Simulation summary

formula; symmetry; functional; calculated energy gap [eV]
NaRhSSe; R3m; DD-r2SCANH; 1.43